Computed values

Within PBEsol ΔSCF on r2SCAN+rVV10 geometries, a C atom (in C2H8N, which has no bond to the surface; bonded to 3 H and N; one of 2 alike) of reacted HNMe2 (turned into C2H8N (with H from the slab, with no bond to the surface)) on α-quartz SiO2(10-10) with 7.6 vicinal silanols per nm² (at a coverage of 0.76/nm²) (remark: not checked against measurements; other products may be lower) is found to have a core-level C 1s binding-energy shift (relative to C bonded to 3 H and N in gaseous HNMe2) of 1.10 eV.

Within RPBE ΔSCF on r2SCAN+rVV10 geometries, a C atom (bonded to 3 H and N; one of 4 alike) of intact adsorbed SiMe2(NMe2)2 on uncovered (111) face of palladium (at a coverage of 0.95/nm²) (remark: not checked against measurements) is found to have a core-level C 1s binding-energy shift (relative to C bonded to 3 H and N in gaseous SiMe2(NMe2)2, after adding the adsorbate-free surface's work function) of -0.48 eV.

A C atom (in C5H7O2, which has no bond to the surface; bonded to O and 2 C; one of 2 alike) of reacted acetylacetone (enol) (split into C5H7O2 (with no bond to the surface) and H (on N)) on β-Si3N4(0001) with 6.0 NH2 and 6.0 NH per nm² (coverage 0.67 per nm²) was studied in PBEsol ΔSCF on r2SCAN+rVV10 geometries (remark: not checked against measurements; other products may be lower), where its core-level C 1s binding-energy shift (relative to C bonded to O and 2 C in gaseous Hacac, C-O 1.25 Å, C-C 1.43 to 1.50 Å) equals -2.40 eV.

A C atom (bonded to 3 H and N; C-N 1.45 Å; one of 4 alike) of intact adsorbed Hf(NMe2)4 on hydroxylated (0001) surface of wurtzite ZnO with 5.6 bridging OH groups per nm² (at a coverage of 0.92/nm²) was studied in HSE06 ΔSCF on r2SCAN+rVV10 geometries (remark: not checked against measurements; the slab has an unscreened polarization field; a bond of the surface opens), where its core-level C 1s binding-energy shift (relative to C bonded to 3 H and N in gaseous Hf(NMe2)4, a mean over 8 such atoms) equals -2.70 eV.